{"formula": "ZnV2TeO8", "sg": "P-4", "case": "wavelength: 1064", "xc": "at 1064 nm, r2SCAN carried to HSE06's gap by Miller's rule", "phase-matched effective d at 1064 nm in the best direction [pm/V]": 3.96, "phase-matched d²/n³ at 1064 nm [pm²/V²]": 2.76, "powder's d at 1064 nm [pm/V]": 3.87, "largest d for like polarisations at 1064 nm [pm/V]": 5.29}
{"formula": "Rb2KPOS3", "sg": "Cm", "case": "wavelength: 1064", "xc": "at 1064 nm, r2SCAN carried to HSE06's gap by Miller's rule", "phase-matched effective d at 1064 nm in the best direction [pm/V]": 3.63, "phase-matched d²/n³ at 1064 nm [pm²/V²]": 2.437, "powder's d at 1064 nm [pm/V]": 2.93, "largest d for like polarisations at 1064 nm [pm/V]": 4.39}
{"formula": "LiAlS2", "sg": "Pna21", "case": "wavelength: 1064", "xc": "at 1064 nm, r2SCAN carried to HSE06's gap by Miller's rule", "phase-matched effective d at 1064 nm in the best direction [pm/V]": 0.00, "phase-matched d²/n³ at 1064 nm [pm²/V²]": 0.00, "powder's d at 1064 nm [pm/V]": 1.56, "largest d for like polarisations at 1064 nm [pm/V]": 1.95}
{"formula": "Li2CaGeO4", "sg": "I-42m", "case": "wavelength: 1064", "xc": "at 1064 nm, r2SCAN carried to HSE06's gap by Miller's rule", "phase-matched effective d at 1064 nm in the best direction [pm/V]": 0.00, "phase-matched d²/n³ at 1064 nm [pm²/V²]": 0.00, "powder's d at 1064 nm [pm/V]": 0.53, "largest d for like polarisations at 1064 nm [pm/V]": 0.73}
{"formula": "RbIO3", "sg": "R3m", "case": "wavelength: 1064", "xc": "at 1064 nm, r2SCAN carried to HSE06's gap by Miller's rule", "phase-matched effective d at 1064 nm in the best direction [pm/V]": 6.58, "phase-matched d²/n³ at 1064 nm [pm²/V²]": 7.204, "powder's d at 1064 nm [pm/V]": 7.47, "largest d for like polarisations at 1064 nm [pm/V]": 10.03}
{"formula": "NaThTeF3", "sg": "P3m1", "case": "wavelength: 1064", "xc": "at 1064 nm, r2SCAN carried to HSE06's gap by Miller's rule", "phase-matched effective d at 1064 nm in the best direction [pm/V]": 16.73, "phase-matched d²/n³ at 1064 nm [pm²/V²]": 29.23, "powder's d at 1064 nm [pm/V]": 13.18, "largest d for like polarisations at 1064 nm [pm/V]": 19.80}
{"formula": "Cd2B5O9At·H2O", "sg": "P1", "case": "wavelength: 1064", "xc": "at 1064 nm, r2SCAN carried to HSE06's gap by Miller's rule", "phase-matched effective d at 1064 nm in the best direction [pm/V]": 3.35, "phase-matched d²/n³ at 1064 nm [pm²/V²]": 1.86, "powder's d at 1064 nm [pm/V]": 3.39, "largest d for like polarisations at 1064 nm [pm/V]": 5.09}